First-principles data

Zn7S4Se3 [R3m] (R3m order with 43% unlike pairs) was studied in Stillinger-Weber (force field), where its volume equals 21.2 Å³ per atom.
Within LDA, AuGaBr4 [Cmmm] (remark: without LO-TO splitting) is found to have a top optical phonon of 206 cm⁻¹.